Computed values

Calculations on ZrTiB2C (space group R3m) with r2SCAN yield an average volume per atom of 10 A^3/atom.
With r2SCAN, we obtain for cubic LaMgZn₂ (space group #225) an electrical resistivity at 300 K of 18 uOhm cm.
Calculations on Rh2O3(II)-type In₂O₃ with r2SCAN yield a ΔEf of -1.8 eV/atom. As measured, In2O3 (Ia-3) has a formation enthalpy of -927.4 kJ/mol (298 K).
Calculations on tetragonal Ag₂HgI₄ with r2SCAN+rVV10 yield a net spin moment of 0.0 Bohr magnetons per atom.
Calculations on orthorhombic Bi₄O₇ (space group #33) with r2SCAN+rVV10 yield a net spin moment of 0.0 Bohr magnetons per atom.
Calculations on monoclinic RbBiO₂ (space group #15) with r2SCAN yield an ion-clamped dielectric constant of 3.71, a minimum optical phonon frequency at q = 0 of 59 cm^-1 and a wavenumber of the highest vibrational mode at the Brillouin zone center with TO–LO splitting of 593 cm^-1.
Calculations on tetragonal CdSnSiS₄ (space group #82) with r2SCAN+rVV10 yield a computed E_gap of 1.9 eV.
Calculations on triclinic Zr₇TiO₁₆ (space group #1) with r2SCAN yield a computed E_gap of 3.6 eV.